trigonal Ti4Nb3Pt2 (#164) was studied in r²SCAN, where its states at Fermi level with spin-orbit coupling equals 0.56 per eV per atom and its cohesive energy with spin-orbit coupling equals 5.86 eV/atom.

orthorhombic Mo2CoB2 (#71) was studied in r²SCAN, where its states at the Fermi level equals 0.52 per eV per atom.

monoclinic K2Ba3Cu2Sb2S10 (#12) was studied in r2SCAN+rVV10, where its hole mass (along b) equals 1.4 m_e, its hole mass (at 10° from [10−1]) equals 3.6 m_e and its hole mass (at 22° from [101]) equals 8.2 m_e.

cubic Th7Pb (#225) was studied in r²SCAN, where its unscreened plasma energy of free electrons equals 4.19 eV, its lowest plasmon equals 11.67 eV, its plasmonic quality −ε1/ε2 at 633 nm equals 0.68, its sunlight absorbed by an opaque piece equals 23 %, its daylight through a 10 nm film equals 14 % and its mean interband ε2 from 800 to 2500 nm equals 88.

Within r2SCAN+U, triclinic Mn5Cr4O12 (#2) is found to have a volume of 11 Å³/atom.

tetragonal V5CrMn4 (#123) was studied in r²SCAN, where its magnetisation equals 0.11 T and its spin polarisation at Fermi level equals -22 %.

rhombohedral PdSnF6 (#148) was studied in r²SCAN, where its sizes of spin moments (with spin-orbit coupling, Pd) equals 1.45 μB.

tetragonal Sr2Pt4InAs3 (#115) was studied in r²SCAN, where its mean Bader basin volume (Sr) equals 18.0 Å³, its mean Bader basin volume (Pt) equals 23.8 Å³, its mean Bader basin volume (In) equals 18.4 Å³ and its mean Bader basin volume (As) equals 19.1 Å³.

Within r²SCAN, Sc4Mg3Pt (P4/mmm) is found to have a states at Fermi level with spin-orbit coupling of 0.65 per eV per atom and a cohesive energy with spin-orbit coupling of 3.66 eV/atom.

TlSrFe2Br8 (P1) was studied in r2SCAN+U+rVV10, where its other spins edge below the valence band top equals 0.58 eV and its other spins edge above the conduction band bottom equals 1.94 eV.

Within HSE, triclinic Bi9Si6O26 (#1) is found to have a calculated least direct gap of 2.02 eV and a calculated band gap with spin-orbit coupling of 1.93 eV.

tetragonal ScMgIn6 (#123) was studied in r²SCAN, where its electrons per atom (filled shells, Sc 3d) equals 1.9, its band centre from the Fermi level (filled shells, Sc 3d) equals -1.61 eV, its electrons per atom (filled shells, In 5s) equals 1.2, its band centre from the Fermi level (filled shells, In 5s) equals -5.29 eV, its electrons per atom (filled shells, In 5p) equals 2.1 and its band centre from the Fermi level (filled shells, In 5p) equals -3.45 eV.

monoclinic KAgCl4 (#15) was studied in r2SCAN+rVV10, where its field gradient Vzz (K) equals 0.92 ×10²¹ V/m², its field gradient's asymmetry (K) equals 0.05, its quadrupole coupling size (K) equals 1.34 MHz, its highest NQR line (K) equals 0.672 MHz, its field gradient Vzz (Ag) equals -5.34 ×10²¹ V/m² and its field gradient's asymmetry (Ag) equals 0.40.

orthorhombic Ba3TiP3 (#64) was studied in HSE, where its calculated band gap equals 0.0 eV.

Within r2SCAN+rVV10, tetragonal LaMgSb2 (#129) is found to have a mean Bader basin volume (La) of 24.4 Å³, a mean Bader basin volume (Mg) of 7.4 Å³ and a mean Bader basin volume (Sb) of 39.9 Å³.

Within r²SCAN, monoclinic Sc3BiPO (#11) is found to have a field gradient Vzz (Bi) of 17.3 ×10²¹ V/m², a field gradient's asymmetry (Bi) of 0.76, a quadrupole coupling size (Bi) of 176 MHz, a highest NQR line (Bi) of 28.0 MHz, a field gradient Vzz (P) of 0.87 ×10²¹ V/m² and a field gradient's asymmetry (P) of 0.65.

tetragonal LaScGe (#129) was studied in r²SCAN, where its interband ε2 (0.5 eV) equals 15, its interband ε2 (0.75 eV) equals 17, its interband ε2 (1 eV) equals 17, its interband ε2 (1.25 eV) equals 13, its interband ε2 (1.5 eV) equals 13 and its interband ε2 (2 eV) equals 17.

orthorhombic Y2FeRh2Ir2B4 (#69) was studied in r²SCAN, where its absorption of a small sphere in water (400 to 700 nm) equals 15 μm²/μm³ and its absorption of a small sphere in water (700 to 1350 nm) equals 3.9 μm²/μm³.

Within r2SCAN+rVV10, monoclinic BiSb2 (#8) is found to have a volume of 32 Å³/atom.

Within r2SCAN+rVV10, triclinic C28H30N4O2S2 (#2) is found to have a field gradient Vzz (O) of -13.3 ×10²¹ V/m², a field gradient's asymmetry (O) of 0.56, a quadrupole coupling size (O) of 8.24 MHz, a highest NQR line (O) of 2.35 MHz, a field gradient Vzz (S) of -21.4 ×10²¹ V/m² and a field gradient's asymmetry (S) of 0.63.

Within r²SCAN, orthorhombic WNiIr2 (#47) is found to have a unscreened plasma energy of free electrons of 5.70 eV, a least unscreened plasma energy over polarisations of 4.19 eV, a sunlight absorbed by an opaque piece of 35 %, a daylight through a 10 nm film of 11 %, a width of hyperbolic range of 0.00 eV and a mean interband ε2 from 800 to 2500 nm of 44.

Within r²SCAN, ScPt6Al (P4/mmm) is found to have a permittivity at 633 nm (ε1) of 9.5 and a permittivity at 633 nm (ε2) of 29.

monoclinic Ti9SnO20 (#12) was studied in r²SCAN, where its hydrostatic bulk modulus equals 200 GPa.

Within r²SCAN, trigonal RbCd2F6 (#162) is found to have a field gradient Vzz (Rb) of -1.00 ×10²¹ V/m², a field gradient's asymmetry (Rb) of 0.00, a quadrupole coupling size (Rb) of 3.23 MHz, a highest NQR line (Rb) of 1.61 MHz, a field gradient Vzz (Cd) of 3.26 ×10²¹ V/m² and a field gradient's asymmetry (Cd) of 0.00.